Computed values

With GGA-PBEsol, we obtain for the Ta2Co (100) surface (I4/mcm, no. 140) (t_film = 6.1 Å) a work function of 3.71 eV.
With GGA-PBEsol, we obtain for the TaNiSi (10-11) surface (R-3m, no. 166) (t_film = 6.6 Å) a work function of 4.80 eV.
Calculations on a thin (110)-oriented layer of TiTe4 (roughly 14 Å in thickness, outermost Te sites occupied by S) with r²SCAN yield a work function of 4.81 eV.
With GGA-PBEsol, we obtain for the TiV4Pt5 (110) surface (P4/mmm, no. 123) (t_film = 7.6 Å) a work function of 4.74 eV.
Calculations on the Ta3W2Mo3 (100) surface (Immm, no. 71) (t_film = 4.8 Å) with BLYP yield a work function of 2.85 eV.
Calculations on a thin (010)-oriented layer of Mg3Ga2Al (t_film ≈ 7 Å, surface ∥ parent {001}_tet, Ag replacing the outermost Mg) with HSE (remark: doubtful) yield a work function of 4.30 eV.
With BEEF-vdW, we obtain for the (11-20) surface of LaScPt2Ge2 (P-3m1) (8.7 Å film) a work function of 4.25 eV.
With r2SCAN+SOC, we obtain for the BaAg2Al2 (100) surface (P4/nmm, no. 129) (t_film = 4.6 Å) a work function of 2.96 eV.